compound	space group	system	method	remark	result
tBuNHNH2 adsorbed on hydroxylated α-Al2O3(0001), with 15.3 bridging OH per nm²	-	undissociated, 0.73 molecules/nm²	RPBE-D3//r²SCAN+rVV10	not checked against measurements	adsorption energy (negative if bound) -0.90 eV
gaseous Ge(SiH3)4	-	name: tetrakis(silyl)germane	binary-encounter-Bethe (BEB) theory on Hartree-Fock orbitals with an ωB97M-V threshold	not checked against measurements	electron-impact ionization rate coefficient (Maxwellian electrons, kT = 2 eV) 8.5e-16 m³/s; electron-impact ionization rate coefficient (Maxwellian electrons, kT = 3 eV) 6.3e-15 m³/s; electron-impact ionization rate coefficient (Maxwellian electrons, kT = 5 eV) 3.8e-14 m³/s; electron-impact ionization rate coefficient (Maxwellian electrons, kT = 10 eV) 1.8e-13 m³/s
the gas-phase ion-pair formation e⁻ + Ru(C6H6)(C4H6) → Ru(C6H6)⁻ + 1,3-C4H6⁺ + e⁻	-	ligand: butadiene	ωB97M-V//ωB97X-D3(BJ)	not checked against measurements	thermochemical threshold energy at 0 K 11.85 eV
cubic aluminum arsenide	-	C incorporated on the As sublattice (CAs), charge -1, atom: As with 4 Al at 2.45 to 2.53 Å, 3.9 Å from the defect	PBEsol ΔSCF on r²SCAN geometries	such values missed their lab check	core-level As 3d binding-energy shift (relative to the perfect crystal) -0.34 eV
BaMg2Pb2	P4/nmm	r2SCAN-relaxed structure	LAK + Boltzmann transport with a constant relaxation time	the same calculation in r2SCAN missed its lab check on Hall coefficients for a constant mean free path; the mean Hall coefficient's sign depends on the scattering that is assumed; so anisotropic that a polycrystal's value can lie far from the mean	ordinary weak-field Hall coefficient at 295 K (negative if electron-like) (field along a) -4.32 ×10⁻¹⁰ m³/C; ordinary weak-field Hall coefficient at 295 K (negative if electron-like) (field along c) 0.721 ×10⁻¹⁰ m³/C; ordinary weak-field Hall coefficient at 295 K (negative if electron-like) (averaged over directions) -2.64 ×10⁻¹⁰ m³/C
dried amorphous SiO2, with strained, exposed Si and 1.4 free OH per nm²	-	N atom (bonded to 3 Si, and to Si of the surface) of intact adsorbed trisilylamine, coverage 0.69 per nm²	r²SCAN ΔSCF on r²SCAN+rVV10 geometries	not checked against measurements; one small patch, and a learned potential made the glass; the surface is metastable, as it has a lower form; at best metastable, as a reacted form is lower	core-level N 1s binding-energy shift (relative to N bonded to 3 Si in gaseous SiH3(NSi2H6)) 1.49 eV; initial-state part of the N 1s shift (relative to N bonded to 3 Si in gaseous SiH3(NSi2H6)) 2.44 eV; final-state (screening) part of the N 1s shift (relative to N bonded to 3 Si in gaseous SiH3(NSi2H6)) -0.95 eV
hexagonal lanthanum oxide	-	F incorporated on the O sublattice (FO), charge-state-specific ground-state geometry	DD-r²SCAN	unreliable, as a carrier is only weakly bound; not checked against measurements	slope of the formation energy with tensile biaxial strain in the (001) plane (charge -1, Fermi level at the valence band top) -133 meV/%; slope of the formation energy with tensile strain under uniaxial stress along [100] (charge -1, Fermi level at the valence band top, minimum over orientations) -26 meV/%; slope of the formation energy with tensile strain under uniaxial stress along [100] (charge -1, Fermi level at the valence band top, maximum over orientations) -25 meV/%
In2O3:Ta (Ia-3, [Ta] = 9.5×10²⁰ cm⁻³, 3.12% of In sites)	-	neutral dopant in a periodic supercell, site coordinated by 6 O, undoped r2SCAN lattice parameters, site symmetry 2, without SOC	r2SCAN	not checked against measurements; another form is close in energy, and other methods may prefer it	Fermi level above the conduction band edge (undoped host with as many electrons in rigid bands) 1.691 eV; density of states at the Fermi level (undoped host with as many electrons in rigid bands) 2.4e+21 per eV per cm³
bilayer of α-In2Se3-type In2S3 (fourfold side up) on α-In2Se3-type In2S3 (fourfold side down) in AbBcA BcAaB stacking	-	anion positions in capital letters, lowest atomic plane first	LDA	not checked against measurements	interlayer spacing between the facing atomic planes 2.691 Å; interlayer shear mode of rigid layers 18.1 cm-1; interlayer breathing mode of rigid layers 25.7 cm-1
monoclinic HfO2	P21/c	Mg on Hf's site, net spin 2 μB at charge +2 and 1 μB at charge +1	HSE06	the same atoms are lower as another defect; such energies were too low in their lab check	vertical emission energy if radiative (electron capture at charge +2) 4.33 eV
bare W(110)	-	tetrakis(dimethylamido)hafnium adsorbed on a full inhibitor layer of (diethylamino)trimethylsilane (bound by SiMe3(NEt2) → SiC7H18N* + ½ H2; 2.0 per nm²), less one molecule per cell,, 1.48 nm² cell, gas at 10 Pa	transition-state theory on r²SCAN+rVV10	not checked against measurements; with estimated vibrations	log10 of the equilibrium fractional coverage by the intact molecule, ignoring reactions (250 °C) -1.4
monoclinic (P21/c) ZrO2 with Lu on 6.25% of the cation sites and Ta on 6.25% of the cation sites	-	stress-free, one quasi-random Zr28Lu2Ta2O64 cell	r²SCAN+rVV10	not checked against measurements	mean optical permittivity 4.90
a-In–Ga–Zn–O with cation ratio In:Ga:Zn = 3:1:1	-	metal with a share of the trapped electrons at an O vacancy (charge 0)	r²SCAN ΔSCF	not checked against measurements; a learned potential made the glass; some sites may ionize in a larger cell	core-level Ga 2p binding-energy shift (relative to its element's mean in the defect-free film, mean over 6 sites where that is Ga) -0.21 eV; core-level Ga 2p binding-energy shift (relative to its element's mean in the defect-free film, lowest of 6 sites where that is Ga) -0.51 eV; core-level Ga 2p binding-energy shift (relative to its element's mean in the defect-free film, highest of 6 sites where that is Ga) 0.42 eV; scatter (1σ) of the core-level Ga 2p binding-energy shift (over 6 sites where that is Ga) 0.36 eV
iridium (Ir)	Fm-3m	substitutional-interstitial Al-N pair (Al on the Ir site), supercell size: 108 sites	PBEsol on rescaled r²SCAN geometries	not checked against measurements; the interaction reaches far, so further shells and periodic images may matter	binding energy (of the most stable configuration found, positive if they attract) 0.503 eV
interstitial Al atom in OSG (SiCOH) with two methyl groups per three Si atoms	-	mean over the most stable site of each cell	r²SCAN+rVV10 on r²SCAN geometries	not checked against measurements; the glass is a bond-switching model	transition level above valence band (+2/+1) 0.39 eV; transition level above valence band (+1/0) 4.48 eV
CH2C(O)CHCO* → CH2C(CH)O* + CO* on Rh(111)	-	-	r²SCAN+rVV10//rev-vdW-DF2	not checked against measurements; the slab's lower magnetic state isn't used	reaction energy (each species adsorbed separately) -0.28 eV
Al(acac)I2 adsorbed on Al/Co-terminated CoAl(110)	-	acac: acetylacetonate	RPBE//rev-vdW-DF2	the same calculation in rev-vdW-DF2 missed its lab check on binding energies; an adsorbate has partly split; some starts fell apart, so it may be short-lived	harmonic free energy of adsorption at 10 Pa (200 °C) -0.28 eV; harmonic free energy of adsorption at 10 Pa (300 °C) 0.01 eV; harmonic free energy of adsorption at 10 Pa (400 °C) 0.29 eV
CH2N on Ni/Si-terminated NiSi(111)	-	-	RPBE//rev-vdW-DF2	the same calculation in rev-vdW-DF2 missed its lab check	formation energy (against CH4(g), NH3(g) and H2(g)) 1.25 eV
dissociative ionization of gaseous Mo(CF3)F5 into Mo(CF3)F4 + F⁺ + 2 e⁻ by electron impact	-	-	PBE0-D3(BJ)//ωB97X-D3(BJ)	not checked against measurements	thermochemical threshold energy at 0 K 20.80 eV
hydroxylated wurtzite ZnO(0001), with 5.6 bridging OH per nm²	-	surface O atom (bonded to H and 2 Zn; accepting an H bond from O; 0.2 Å above the adsorbate-free surface's top heavy atom) beside the adsorbed product of the step O-H* + GaEt3 → O-GaEt2* + C2H6, coverage 0.92 per nm²	r²SCAN+rVV10	the slab has an unscreened polarization field; the product may have lower forms	bond length O-H 0.96 Å; shortest bond length O-Zn 2.06 Å; longest bond length O-Zn 2.08 Å; hydrogen-bond length from H to its acceptor (accepted from O) 2.16 Å
CH3CH2OH/Co(0001) adsorption system	-	-	detailed balance with unit sticking on rev-vdW-DF2	this method missed its lab check on binding energies	log10 of the desorption rate constant in s⁻¹ (200 °C) 10.0; log10 of the desorption rate constant in s⁻¹ (300 °C) 11.0; log10 of the desorption rate constant in s⁻¹ (400 °C) 11.7
bare AlN(10-10)	-	etch step CH3Cl(g) → CH3 (on 1 Al and 1 N) + Cl (on 1 Al) (CH3Cl breaking its C-Cl bond), 0.93 nm² cell	r²SCAN+rVV10	not checked against measurements	adsorption energy before reaction (negative if bound) -1.00 eV; reaction energy (from the separated reactants to the product) -2.80 eV
zinc-blende Si0.5Ge0.5	-	Fe interstitial (Fe(i)), an ordered alloy, charge 0, spin 1, about Td symmetry, nucleus: Fe with 4 Si at 2.41 to 2.42 Å and 6 Ge at 2.80 to 2.81 Å, part of the defect and with the most spin	PBEsol on HSE06 geometries	-	net spin on the atom (in its Voronoi cell) 1.956 electrons
Si(100)-(2×1):H with one H per dimer atom versus amorphous SiO2 with 4.1 OH nm⁻²	-	initial uptake of SiHCl3 with no inhibitor, 10 Pa precursor partial pressure	transition-state theory on optB88-vdW//r²SCAN+rVV10 (no better than guessing on published processes)	r2SCAN+rVV10 missed its lab check on sticking probabilities; first steps on ideal surfaces, not a film's selectivity; one patch of a glass that a learned potential made; the limits are for a further step that takes 1 s or no time; the slab has a lower form; this approach missed its lab check on selectivity	lower limit of log10 of the uptake rate on H-terminated Si over that on SiO2 (400 °C) -7.8; lower limit of log10 of the uptake rate on H-terminated Si over that on SiO2 (500 °C) -6.5; lower limit of log10 of the uptake rate on H-terminated Si over that on SiO2 (600 °C) -5.5; upper limit of log10 of the uptake rate on H-terminated Si over that on SiO2 (400 °C) -5.5; upper limit of log10 of the uptake rate on H-terminated Si over that on SiO2 (500 °C) -4.5; upper limit of log10 of the uptake rate on H-terminated Si over that on SiO2 (600 °C) -3.7
gaseous P(NCO)3	-	name: tris(isocyanato)phosphine	ωB97X-D3(BJ)	-	zero-point energy 1.168 eV
wurtzite-structured GaN(0001) thin film with tungsten-terminated WN(0001) top and bottom electrodes shorted together	-	8 cation planes thick, NiAs-type WN strained to fit the film, single domain, planes counted from the interface that the polarization points away from	r²SCAN+rVV10	not checked against measurements; an interface reacted	density of states at the Fermi level in cation plane 7 0.010 per eV per cation; density of states at the Fermi level in cation plane 8 0.097 per eV per cation
single N-for-O substitution in amorphous-phase In2O3	-	O site, originally CN = 4 with r(O–In) = 2.12, 2.13, 2.26, 2.36 Å	r2SCAN	a learned potential made the glass; not checked against measurements, and a related check on crystals missed; a single hole may be bound too weakly; one site in one model	transition level below conduction band (+1/0) 0.26 eV; transition level below conduction band (0/-1) 0.36 eV; transition level above valence band (+1/0) 0.65 eV; transition level above valence band (0/-1) 0.56 eV
gaseous GaH(OiPr)	-	name: hydrido(isopropoxo)gallium	ωB97M-V without VV10//ωB97X-D3(BJ)	-	dipole moment 1.42 D
the reaction cyclo[C(C(C)(CH2))CH(O)CHC(C)CHCH]* → cyclo[C(C(C)(CH2))CH(O)CC(C)CHCH]* + H* on Ru(0001)	-	-	harmonic transition-state theory on optB88-vdW//rev-vdW-DF2	the same calculation in rev-vdW-DF2 missed its lab check on barriers	log10 of the forward rate constant in s⁻¹ (200 °C) -0.3; log10 of the forward rate constant in s⁻¹ (300 °C) 2.2; log10 of the forward rate constant in s⁻¹ (400 °C) 3.9; log10 of the backward rate constant in s⁻¹ (300 °C, per site at unit coverages) 8.6
MoSi2	I4/mmm	free-standing 0.78 nm thick (001) film, 6 atomic layers, both faces Si-terminated and cut 1.29 Å above the next Mo layer, with 9.7 O atoms/nm² adsorbed in an ordered layer on the top face	RPBE on rescaled r²SCAN geometries	not checked against measurements; partly reconstructed from the ideal cut	adsorption energy per O atom (against ½ O2, negative if bound, without zero-point energy) -2.66 eV
HF-mediated Si–N bond breaking with H3O⁺ participation in the Si(NH2)2(OH)-NHSiH3 cluster model of SiN_x in aqueous media	-	3 additional explicit water molecules, 1 M preassociated etchant, associative pathway	r²SCAN-D4/SMD//B3LYP-D4	this method missed its lab check	Gibbs energy of the reactant complex relative to the separated reactants (25 °C) -29.7 kJ/mol; Gibbs energy of the first transition state relative to the separated reactants (Si-F forms and H transfer, 25 °C) -14.8 kJ/mol; Gibbs energy of the first intermediate relative to the separated reactants (adduct, 25 °C) -59.8 kJ/mol; Gibbs energy of the second intermediate relative to the separated reactants (adduct, 25 °C) -108.9 kJ/mol; Gibbs energy of the third transition state relative to the separated reactants (Si-O forms, 25 °C) -77.1 kJ/mol; Gibbs energy of the third intermediate relative to the separated reactants (adduct, 25 °C) -95.9 kJ/mol
amorphous TiO2 with 4.1 OH per nm²	-	reaction Ti(NMe2)4 → Ti(NMe2)3* + NMe2* (Ti(NMe2)4 = tetrakis(dimethylamido)titanium), 1.46 nm² cell	rev-vdW-DF2//r²SCAN+rVV10	not checked against measurements; one patch of a glass that a learned potential made	reaction energy (from the separated reactants to the adsorbed products, with the surface annealed) -1.67 eV